First-principles data

## NiAs-type aluminium arsenide, [0001] axis strained uniaxially by +1%
r²SCAN results
mean transverse strain ε_trans: -0.308 %

## MoCl6 (space group P-31m, No. 162), pressurized to 1 GPa
HSE06+D3 results
lattice parameter a: 6.004 Å
c-axis length: 5.514 Å
density: 2.978 g/cm³
mean NN distance: 2.273 Å
shortest Mo–neighbor distance in the first coordination shell: 2.273 Å
d_max from Mo to its first coordination shell: 2.273 Å

## thallium aluminum molybdate (space group P-3m1, No. 164)
DFT-LDA results
remark: doubtful: it includes the strain energy of another functional's geometry
enthalpy of formation: -2.37 eV per atom

## GaYH6 (space group R-3m, No. 166), (0001) in-plane biaxial strain of +2%
rVV10 results
V/N: 9.0 Å³ per atom

## Ni2BaGe2 (space group Fmmm, No. 69)
BEEF-vdW results
V/N: 20.9 Å³ per atom

## Al4YSr (space group F-43m, No. 216)
AM05 results
theoretical E_gap: 0.00 eV

## ZrTi2N3 (space group P4/mmm)
WC results
average DOS within approximately ±0.4 eV of the Fermi level: 0.401 states/eV per atom

## GaPtLaAg2 (space group I4mm, No. 107), at the lattice parameters of Mg2LaPtGa
r²SCAN results
basal-plane resistivity due to electron-phonon scattering at room temperature: 28.67 uOhm cm
ρc (phonon-limited, 300 K): 28.72 uOhm cm
e-ph coupling constant: 0.397
electronic mean free path at room temperature: 7.174 nm